[r2SCAN+rVV10] hydroxylated (101) face of α-cristobalite SiO2 with 4.9 OH nm⁻² present as single silanols, band of the antisymmetric Si-O stretch of O bonded to two Si (mixed with the rock of CH3 bonded to N; one mode per cell) at the reacting site after the step O-H* + SiMe2(NMe2)2 → O-SiMe(NMe2)2* + CH4, 1.6 nm² surface cell (remark: not checked against measurements; the product may have lower forms): IR intensity per cell with the field normal to the surface = 240 km/mol